Computed values

Calculations on Ca$_{2}$CoRuO$_{6}$ in P$\bar{1}$, No. 2 with HSE06 yield a theoretical minimum direct energy gap of 2.28 eV. Calculations on BaV$_{2}$O$_{6}$·H$_{2}$O in P2$_{1}$2$_{1}$2$_{1}$, No. 19 (at the r2SCAN geometry) with evGW0 yield a theoretical minimum direct energy gap of 6.01 eV. With GW (G₀W₀@r²SCAN), we obtain for Cu$_{2}$CdGeTeS$_{3}$ in Cm, No. 8 a theoretical minimum direct energy gap of 1.16 eV, a theoretical E$_{g}$^SOC of 1.14 eV and a theoretical SOC-corrected minimum direct gap of 1.14 eV. With HSE06, we obtain for YCl in R-3m a theoretical minimum direct energy gap of 1.24 eV. Calculations on AgSbS in Pnma, No. 62 with GW (G₀W₀@HSE06) yield a theoretical minimum direct energy gap of 1.17 eV, a theoretical E$_{g}$^SOC of 1.07 eV and a theoretical SOC-corrected minimum direct gap of 1.13 eV. Calculations on Cs$_{8}$Au$_{3}$Cl$_{4}$ in C2/m, No. 12 with HSE06 yield a theoretical minimum direct energy gap of 0.48 eV. Calculations on caesium silver bismuth chloride double perovskite in Fm$\bar{3}$m, No. 225 (structure relaxed with r2SCAN+rVV10) with G₀W₀@HSE06 yield a theoretical minimum direct energy gap of 4.99 eV. With GW (G₀W₀@r²SCAN), we obtain for CuGaSnSe$_{4}$ in I$\bar{4}$, No. 82 a theoretical minimum direct energy gap of 1.48 eV, a theoretical E$_{g}$^SOC of 1.42 eV and a theoretical SOC-corrected minimum direct gap of 1.42 eV. When CuGaSnSe4 (tetragonal) is measured, the band gap is 1.42 eV. Calculations on stannite Cu$_{2}$HgSiTe$_{4}$ with GW (G₀W₀@HSE06) yield a theoretical minimum direct energy gap of 1.05 eV, a theoretical E$_{g}$^SOC of 0.89 eV and a theoretical SOC-corrected minimum direct gap of 0.89 eV. Calculations on Lu$_{5}$Ru$_{2}$O$_{12}$ in C2/m, No. 12 with HSE06 yield a theoretical minimum direct energy gap of 1.47 eV. Calculations on AgMgInSe$_{3}$ in Cm, No. 8 with GW (G₀W₀@r²SCAN) yield a theoretical minimum direct energy gap of 1.61 eV, a theoretical E$_{g}$^SOC of 1.58 eV and a theoretical SOC-corrected minimum direct gap of 1.60 eV. With GW (G₀W₀@r²SCAN), we obtain for SrCuScTe$_{3}$ in Cmcm, No. 63 a theoretical minimum direct energy gap of 1.51 eV, a theoretical E$_{g}$^SOC of 1.04 eV and a theoretical SOC-corrected minimum direct gap of 1.31 eV.